Computed values

Compound, System, Theory, Remark, EB(Zr 3d5/2) − EB(substrate Zr 3d5/2) [eV], Initial-state part of BE(Zr 3d5/2) − BE(substrate Zr 3d5/2) [eV], Zr 3d5/2 core-level shift from the substrate line (final-state part only) [eV]
"hydroxylated monoclinic ZrO2(-111), with 4.5 bridging OH per nm²", "surface Zr atom (bonded to 7 O, and to O of the adsorbate; 1.7 Å below the adsorbate-free surface's top heavy atom) beside adsorbed atomic O, coverage 0.75 per nm²", r2SCAN ΔSCF on r2SCAN+rVV10 geometries, "its lab check passed, but had no case like this; a bond of the surface opens; less sure for a transition metal in a compound", 0.18, 0.12, 0.06